With r²SCAN+rVV10//rev-vdW-DF2, we obtain for the reaction MoCp(CO)* → Mo(Cp)* + CO* on Mo(111) (remark: this method puts whole depositions too far uphill) a reaction energy (each species adsorbed separately) of -0.53 eV. With RPBE//rev-vdW-DF2, we obtain for O loss from cyclo[C(O)CCHCH2CCHCHCH2]* to the surface, giving cyclo[CCCH2CHCHCCH2CH]* + O*, on Rh(211) (remark: not checked against measurements) a reaction energy (each species adsorbed separately) of -0.01 eV. With HSE06-D3(BJ)//r²SCAN+rVV10, we obtain for the reaction O-H* + SiMe2(C2H4CF3)(NMe2) → O-SiMe2(C2H4CF3)* + HNMe2 (SiMe2(C2H4CF3)(NMe2) = (dimethylamino)dimethyl(3,3,3-trifluoropropyl)silane) on a-SiO2 with an OH site density of 4.1 sites/nm² (lateral cell area: 1.45 nm²) (remark: not checked against measurements; one patch of a glass that a learned potential made; the slab has a lower form) a reaction energy (from the separated reactants to the adsorbed products) of -1.63 eV, a reaction energy (from the separated reactants to the separated products) of -1.15 eV and a desorption energy of the gaseous product of 0.48 eV. With r²SCAN+rVV10, we obtain for the reaction [C4H9S]* + AlMe2(OiPr) → Me* + [C4H9S]AlMe(OiPr)* (AlMe2(OiPr) = isopropoxodimethylaluminium) at a full inhibitor layer of butanethiol (bound by BuSH → C4H9S* + ½ H2; 5.7 per nm²), less one molecule per cell, on bare ruthenium(0001) (lateral cell area: 1.57 nm²) (remark: not checked against measurements; the separated products may be too high) a reaction energy (from the separated reactants to the separated products) of 1.20 eV.